First-principles data

| formula | functional | remark | ETS − EIS, with the adsorbed reactant as initial state [eV] | transition-state energy referenced to the vapour-phase reactant [eV] |
|---|---|---|---|---|
| dissociation of adsorbed C₂H₂ into 2 adsorbed CH on Ir(100) | optB88-vdW//rev-vdW-DF2 | the same calculation in rev-vdW-DF2 missed its lab check | 1.27 | -2.28 |